Computed values

## Zr5HfN5 in No. 12
MS-B86bl results
density of states within about 0.4 eV of the Fermi level: 0.368 states/eV per atom

## Magnéli phase Ti9O17, -2% biaxial strain in the (010) plane
HSE06 results
remark: doubtful: the cell isn't fully relaxed
density of states within about 0.4 eV of the Fermi level: 0.272 states/eV per atom
energy relative to the unstrained cell: 9.348 meV/atom
mean in-plane stress, positive in tension: -6.220 GPa

## Fe2Ca3O5Br2 in No. 139, -3% biaxial strain in the (001) plane
rev-vdW-DF2 results
density of states within about 0.4 eV of the Fermi level: 0.427 states/eV per atom
spin polarisation near the Fermi level: -36.66 %
largest spin moment on one atom: 2.795 μB
energy relative to the unstrained cell: 16.88 meV/atom
mean in-plane stress, positive in tension: -5.814 GPa

## Nb2TaCr2N5 in No. 1
HSE06 results
density of states within about 0.4 eV of the Fermi level: 0.229 states/eV per atom
spin polarisation near the Fermi level: -16.55 %
largest spin moment on one atom: 2.427 μB

## Co2Cu13 in No. 12
HSE06 results
density of states within about 0.4 eV of the Fermi level: 0.238 states/eV per atom
spin polarisation near the Fermi level: -5.27 %
largest spin moment on one atom: 1.982 μB

## NbHfS4 in No. 164, +1.6% uniaxial strain along [1-100]
HISS results
density of states within about 0.4 eV of the Fermi level: 0.281 states/eV per atom

## Pt3PdSi4 in No. 2, -4.5% uniaxial strain along [100]
vdW-DF3-opt1 results
density of states within about 0.4 eV of the Fermi level: 0.262 states/eV per atom

## Ta3W2Mo in Cmmm, -0.5% biaxial strain in the (100) plane
PBEsol results
density of states within about 0.4 eV of the Fermi level: 0.734 states/eV per atom
mean in-plane stress, positive in tension: -1.681 GPa

## Al8Ga4PtNiY2 in No. 139
PBEsol results
remark: doubtful
density of states within about 0.4 eV of the Fermi level: 0.237 states/eV per atom

## ReMoNb2Se8 in No. 156, -2% biaxial strain in the (0001) plane
rVV10 results
density of states within about 0.4 eV of the Fermi level: 0.599 states/eV per atom
energy relative to the unstrained cell: 10.11 meV/atom
mean in-plane stress, positive in tension: -3.458 GPa

## HfPdFeGa in I-4m2
rev-vdW-DF2 results
density of states within about 0.4 eV of the Fermi level: 0.563 states/eV per atom
largest spin moment on one atom: 1.260 μB

## Hf7AlC2N2 in Pmm2, -1.5% biaxial strain in the (001) plane
LAK results
density of states within about 0.4 eV of the Fermi level: 0.415 states/eV per atom

## Al6Pt5 in No. 71
r2SCAN results
remark: doubtful: the average over energy may be far from the value at the Fermi level itself, and can even change the other way
density of states within about 0.4 eV of the Fermi level: 0.294 states/eV per atom

## IrNiGe2 in No. 14, -0.75% biaxial strain in the (001) plane
r2SCAN results
density of states within about 0.4 eV of the Fermi level: 0.304 states/eV per atom
energy relative to the unstrained cell: 1.257 meV/atom
mean in-plane stress, positive in tension: -1.842 GPa

## ordered Rh5Sn0.5Ge2.5 in No. 6, -3% biaxial strain in the (001) plane
PBEsol results
density of states within about 0.4 eV of the Fermi level: 0.537 states/eV per atom
energy relative to the unstrained cell: 22.84 meV/atom
mean in-plane stress, positive in tension: -8.410 GPa

## AlPdLu in No. 62, -1.5% uniaxial strain along [001]
HISS results
density of states within about 0.4 eV of the Fermi level: 0.321 states/eV per atom
energy relative to the unstrained cell: 0.979 meV/atom
uniaxial stress, positive in tension: -1.233 GPa

## GaNiMo4S8 in No. 216
vdW-DF results
density of states within about 0.4 eV of the Fermi level: 0.472 states/eV per atom

## Ni5InCu4Bi2 in Cm, on the lattice of Ni5AgCu4Bi2
r2SCAN results
density of states within about 0.4 eV of the Fermi level: 0.519 states/eV per atom

## Au2Ni6La4SiGe7 in No. 121, +2% biaxial strain in the (001) plane
r2SCAN+rVV10 results
density of states within about 0.4 eV of the Fermi level: 0.530 states/eV per atom
mean in-plane stress, positive in tension: 3.164 GPa

## HfZr2NbTe8 in P2/m
r2SCAN+D3(BJ) results
density of states within about 0.4 eV of the Fermi level: 0.420 states/eV per atom
shear modulus (Hill average): 21.79 GPa
Young's modulus (Hill average): 52.03 GPa
Poisson's ratio (Hill average): 0.194

## Zn2CdMn in No. 139
HSE12s results
density of states within about 0.4 eV of the Fermi level: 0.287 states/eV per atom
largest spin moment on one atom: 4.404 μB

## HfCr4Se8 in No. 164
mBEEF results
density of states within about 0.4 eV of the Fermi level: 0.246 states/eV per atom
spin polarisation near the Fermi level: 51.00 %
largest spin moment on one atom: 3.077 μB

## ScCu7O12 in Im-3, +1.5% biaxial strain in the (110) plane
optPBE-vdW results
density of states within about 0.4 eV of the Fermi level: 0.430 states/eV per atom

## TaSc6O12 in No. 148, on the lattice of Gd6TaO12
TM results
density of states within about 0.4 eV of the Fermi level: 0.617 states/eV per atom

## AIS (AgInS2) in No. 31
r2SCAN results
density of states within about 0.4 eV of the Fermi level: 0.056 states/eV per atom

## ordered Hf0.625Zr0.375N in No. 10
LDA results
density of states within about 0.4 eV of the Fermi level: 0.293 states/eV per atom

## PbPtSr in No. 198
TASK results
density of states within about 0.4 eV of the Fermi level: 0.414 states/eV per atom

## VSn2PtSe8 in P3m1, -0.8% uniaxial strain along [0001]
r2SCAN+rVV10 results
density of states within about 0.4 eV of the Fermi level: 0.288 states/eV per atom
spin polarisation near the Fermi level: 67.96 %
largest spin moment on one atom: 1.701 μB

## Zr8C4O in No. 115, +1% biaxial strain in the (001) plane
PBEsol results
density of states within about 0.4 eV of the Fermi level: 0.557 states/eV per atom
energy relative to the unstrained cell: 3.617 meV/atom
mean in-plane stress, positive in tension: 3.874 GPa

## Mn8Co10NiPd in I4/mmm, +1.2% biaxial strain in the (001) plane
r2SCAN results
density of states within about 0.4 eV of the Fermi level: 0.868 states/eV per atom
spin polarisation near the Fermi level: 22.66 %
largest spin moment on one atom: 3.008 μB

## Ba4Zn6TlSiSn8 in No. 121
r2SCAN+SOC results
remark: doubtful
density of states within about 0.4 eV of the Fermi level: 0.243 states/eV per atom

## Sc6SnGeO4 in C2/m
HSE06 results
density of states within about 0.4 eV of the Fermi level: 0.361 states/eV per atom